Computed values

formula	system	method	d<sub>NN</sub>(Nb–As) at q = +2 [Å]	Nb off-site displacement, q = +2 [Å]	d<sub>NN</sub>(Nb–As) at q = +1 [Å]	Nb off-site displacement, q = +1 [Å]	d<sub>NN</sub>(Nb–As) at q = 0 [Å]	Nb off-site displacement, q = 0 [Å]
CuAu-I Ga<sub>0.5</sub>Al<sub>0.5</sub>As	gallium-site niobium, ordered alloy	r²SCAN	2.50	0.04	2.52	0.03	2.55	0.03